compound	symmetry	case	method	calculated bandgap energy [eV]	experiment
B1 CsI	-	(110) surface, 16.7 Å thin film	GGA-PBE	3.4	CsI (B2 (CsCl type), Pm-3m): band gap = 6.4 eV (at zero pressure)
greenockite (CdS)	-	-	PBE0	2.9	band gap = 2.4 eV (bulk)
NbGaO<sub>4</sub>	I-4m2	(100) surface, 5.7 Å thin film	HSE06@PBE	3.9	-
Bi4Sb4S6TeSe5	Pm	-	rev-vdW-DF2	0.2	-
B3 AlP	-	(110) surface, 9.7 Å thin film	r²SCAN	1.4	bulk AlP (F-43m): band gap = 2.52 eV (0 K, indirect)
GaBAsSb	R3m	(11-20) surface, 3.8 Å film	PBE+D3	1.2	-
AlInS<sub>2</sub>O	C2	-	HSE06	1.3	-
MoHfO<sub>5</sub>	Pmn2<sub>1</sub>	(100) surface, 5.7 Å thin film	PBE0@PBE	4.9	-
Mg2SnSiN4	I-4	(100) surface, 11.8 Å film	GGA-PBEsol	0.2	-
PtMo	-	(100) surface slab, thickness ≈ 9 Å, indexed as {0001} in the underlying hexagonal cell, Ni substituted for the outermost Mo	GGA-PBE	0.0	-
Zn2CdO3	Cmc21	(100) surface, 10.2 Å film	BLYP+D3(BJ)	1.1	-
Co<sub>2</sub>FeTi	Fm-3m	-	GGA-PBEsol	0.0	-
ZnHgSTe	R3m	-	PBE+D3	0.0	-
AgAlW2O8	P2/c	-	HSE03	3.2	-
GaRbO<sub>2</sub>	I4<sub>1</sub>/amd	-	LDA	2.5	-
AlBN<sub>2</sub>	-	isolated sheet	LDA	3.3	-